First-principles data

compound & space group & functional & result \\
\hline
CsErVBr$_{6}$ & P312 & r2SCAN+U+rVV10 shifted to the HSE06 gap & zero-frequency electronic refractive index 1.73; ε$_{∞}$ 3.00; RI at 589 nm 1.76; optical birefringence (λ → ∞) 0.012; optical birefringence at 589 nm 0.014; ν$_{d}$ 33 \\
RaRu$_{2}$O$_{6}$ & P$\bar{3}$1m & HSE06 & calculated smallest valence-to-conduction band separation at the same k-point 2.26 eV \\
C$_{10}$H$_{14}$N$_{2}$O$_{4}$S & P$\bar{1}$ & r2SCAN+rVV10 & energy separation between the two highest valence bands 0.00 eV \\
InGaWO$_{6}$ & P$\bar{3}$1c & r2SCAN & absolute value of eQV_zz/h at the gallium nucleus 2.90 MHz; frequency of the uppermost Ga NQR line 1.45 MHz; principal EFG component V$_{zz}$ at the W site 10.0 ×10²¹ V/m²; asymmetry parameter η of the W EFG tensor 0.00; principal EFG component V$_{zz}$ at the O site -4.32 ×10²¹ V/m²; asymmetry parameter η of the O EFG tensor 0.94 \\